Simulation summary

monoclinic silicon arsenide [C2/m, no. 12], O_As, most favourable growth environment for this defect, position 4i, (x, y, z) = (0.33, 0, 0.33)
functional: r2SCAN+rVV10 with HSE06 band edges
formation energy for E_F in the middle of the band gap: 2.31 eV

trigonal lithium niobate, Ti_i, under the most favorable growth conditions for the defect
functional: r2SCAN with HSE06 band edges
formation energy for E_F in the middle of the band gap: -3.95 eV

YAM [P21/c, no. 14], Er_Y, Wyckoff site 4e at 0.02, 0.1, 0.31, growth conditions giving the lowest defect formation energy
functional: r2SCAN with HSE06 band edges
formation energy for E_F in the middle of the band gap: 0.12 eV

rock-salt scandium nitride [Fm-3m, no. 225], Li_i, under the most favorable growth conditions for the defect
functional: r2SCAN with HSE06 band edges
formation energy for E_F in the middle of the band gap: 2.02 eV